DFT results

Compound  Space group  Functional  Result
LiSr2Ge3  Pnnm  DFT (r2SCAN)  average Bader volume of Li 4.2 Å3; average Bader volume of Sr 20.7 Å3; average Bader volume of Ge 35.4 Å3
barium hafnium oxide (BaHf$_{2}$O$_{5}$)  C2/m, #12  DFT (r2SCAN)  average Bader volume of Ba 24.2 Å3; average Bader volume of Hf 10.2 Å3; average Bader volume of O 14.9 Å3
potassium cerium actinium sulfide (K$_{3}$Ce$_{2}$AcS$_{6}$)  C2/m, #12  r2SCAN+rVV10  average Bader volume of K 21.5 Å3; average Bader volume of Ce 20.8 Å3; average Bader volume of Ac 24.9 Å3; average Bader volume of S 35.9 Å3
La$_{8}$Ge$_{5}$Si  I$\bar{4}$, #82  DFT (r2SCAN)  average Bader volume of La 24.9 Å3; average Bader volume of Ge 35.7 Å3; average Bader volume of Si 35.6 Å3
intermetallic La$_{2}$PdCu$_{3}$  Fmmm, #69  DFT (r2SCAN)  average Bader volume of La 22.4 Å3; average Bader volume of Pd 24.6 Å3; average Bader volume of Cu 19.1 Å3
intermetallic PrPt  Cmcm, #63  DFT (r2SCAN)  average Bader volume of Pr 20.5 Å3; average Bader volume of Pt 28.8 Å3
TiNbAu4  P4/mmm  DFT (r2SCAN)  average Bader volume of Ti 10.3 Å3; average Bader volume of Nb 14.1 Å3; average Bader volume of Au 19.9 Å3
magnesium scandium sulfide (Mg$_{4}$Sc$_{3}$S$_{8}$)  C2/m, #12  DFT (r2SCAN)  average Bader volume of Mg 5.6 Å3; average Bader volume of Sc 10.4 Å3; average Bader volume of S 28.4 Å3